Computed values

1. the intermediate in the aqueous cleavage of the Ga-O bond of Ga(OH)2(H2O)-OGa(OH)2(H2O) (a cluster model of Ga2O3) by HO2⁻ (keeping its O-O bond), 3 further explicit waters, etchant at 1 mol/L, a path on which the metal first binds the new group; at this point: with the bond whole and a new group other than water on the metal: ωB97M-V/SMD//B3LYP-D4 Ga-O Wiberg bond order (bond to the leaving group) 0.50, intrinsic atomic orbital charge on the central Ga 1.36 e, intrinsic atomic orbital charge on the leaving O -0.84 e
2. alpha-quartz SiO2 in P3221, Ge on Si's site next to N on O's site, in its lowest form at each charge: DD-r2SCAN (remark: not checked against measurements) relaxation volume (charge -1, Fermi level at the valence band top) 7.5 Å³, relaxation volume (charge -1, Fermi level at the conduction band bottom) -13.1 Å³, slope of the formation energy with tensile biaxial strain in the (001) plane (charge -1, Fermi level at the valence band top) -35 meV/%, slope of the formation energy with tensile strain under uniaxial stress along [100] (charge -1, Fermi level at the valence band top, minimum over orientations) -23 meV/%, slope of the formation energy with tensile strain under uniaxial stress along [100] (charge -1, Fermi level at the valence band top, maximum over orientations) -10 meV/%